When inverse spinel NiGa₂O₄ (space group Imma) is calculated with r2SCAN+U, the phonon mean free path at 50% cumulative lattice thermal conductivity at 300 K (BTE, r2SCAN+U) is 247.9 nm and the four-phonon scattering fraction for heat-carrying modes at 300 K from the Boltzmann transport equation with r2SCAN+U is 3.0 %.